- C2Ge2Si3Sn (#25), +2% biaxial strain in the (001) plane: GFN1-xTB (tight binding) (remark: doubtful: it relaxed to a cell whose proportions differ from the given one's by over 8%) calculated Eg 0.00 eV
- hexagonal B2Hf, -0.8% uniaxial strain along [0001]: MACE-MPA-0 (machine-learned potential) (remark: without LO-TO splitting) ω_max(Γ) 717 cm⁻¹
- LuMgOsY (#216), +0.8% uniaxial strain along [110]: PET-OMat-S (machine-learned potential) mean atomic volume 21.6 Å3/atom
- Cd3MgTe4 (#8), +2.4% biaxial strain in the (010) plane: DFT (LDA) E(ε) − E(0) 7.871 meV/atom, average in-plane stress (tensile positive) 1.572 GPa